Simulation summary

amorphous InGaZnO4 of low density (5.24 g/cm³), In atom (with a share of the trapped electrons; neighbours O at 2.16, 2.18, 2.20 and 2.29 Å; nearest metal Ga at 2.64 Å; 2.96 Å from the defect) at interstitial H (charge -1; as a hydroxyl; nearest metals Zn at 2.7 Å, In at 2.8 Å, Ga at 2.8 Å, In at 3.0 Å and Zn at 3.1 Å) | LAK on r2SCAN geometries (remark: such values missed their lab check, which had only other elements; a learned potential made the glass; metals trap two of the electrons, and in HSE06 such forms are almost never as stable as charge +1; includes a lasting rearrangement of the glass) | QCC C_Q for In-115 -286 MHz | EFG asymmetry parameter η 0.23